Calculated properties

Formula	Symmetry	Case	Theory	Remark	Highest zone-center phonon frequency [cm-1]
TiRuPtCu	Pmmm	-	MACE-MPA-0 (machine-learned potential)	without LO-TO splitting	226
Ti<sub>5</sub>WIn<sub>2</sub>	I4/mmm	-	GGA-PBEsol	without LO-TO splitting	256
HfNi<sub>2</sub>Ge	P6<sub>3</sub>/mmc	-	MACE-MPA-0 (machine-learned potential)	without LO-TO splitting	242
romarchite (tin monoxide)	-	-1% [110] uniaxial strain	HSE06+D3(BJ)	without LO-TO splitting	514
Nb<sub>3</sub>S<sub>5</sub>Te	Cm	-	rVV10	without LO-TO splitting	358
HfTi2S6	P-31m	-1.5% biaxial strain in the (0001) plane	rVV10	without LO-TO splitting	341
SnSi<sub>3</sub>	Cm	(001) plane strained biaxially by +1.5%	HSE	without LO-TO splitting	484
Pb2MgSe2Te	Immm	-	r²SCAN	without LO-TO splitting	175
Ba2H2O2ClBr	P3m1	-	r²SCAN	without LO-TO splitting	3766
Sn<sub>5</sub>S<sub>4</sub>Te	R-3m	-	GGA-PBEsol	without LO-TO splitting	222
TiRhPtAl	I-4m2	-	r²SCAN	without LO-TO splitting	337
In<sub>2</sub>Sc<sub>3</sub>N<sub>5</sub>	C2/m	-	PET-MAD-S 1.6 (machine-learned potential)	without LO-TO splitting	602
Ga<sub>3</sub>Al<sub>2</sub>PSb<sub>4</sub>	R3m	-	PET-OMAD-S (machine-learned potential)	without LO-TO splitting	339
krypton	P6<sub>3</sub>/mmc	under 3 GPa pressure	vdW-DF3-opt1	without LO-TO splitting	110
CuGaW<sub>2</sub>O<sub>6</sub>	R3	-	GGA-PBEsol	without LO-TO splitting	641
CaIrRuSi2	I-4m2	on the lattice of CaIrRuGe2	HSE	without LO-TO splitting	364
ZrTi<sub>2</sub>Ru	P4/mmm	-	PET-OMat-S (machine-learned potential)	without LO-TO splitting	267
La<sub>2</sub>Ni<sub>3</sub>Ge	P-6m2	(0001) plane strained biaxially by -0.5%	MACE-MPA-0 (machine-learned potential)	without LO-TO splitting	220
Mg2BeO3	Cc	-	HSE	without LO-TO splitting	708
ScPdAg	I4mm	-	PET-OMat-S (machine-learned potential)	without LO-TO splitting	213
PdS<sub>2</sub>Cl<sub>6</sub>	P-1	under 3 GPa pressure	HSE06+D3	without LO-TO splitting	536
CdSnS<sub>3</sub>	R-3	-	rVV10	without LO-TO splitting	316
carbon subsulfide	Cmce	under 1 GPa pressure	r2SCAN+D3(BJ)	without LO-TO splitting	2198
PbTiF<sub>6</sub>	Fm-3m	+1.5% [001] uniaxial strain	GGA-PBEsol	without LO-TO splitting	615